Calculations on PtB3 [P-6m2] with hybrid DFT (HSE06) yield a theoretical E_gap of 0.00 eV. Calculations on In3GaTeSe3 [Pm] with DFT (PBEsol) (remark: doubtful: it relaxed to a cell whose proportions differ from the given one's by over 8%) yield a theoretical E_gap of 0.23 eV.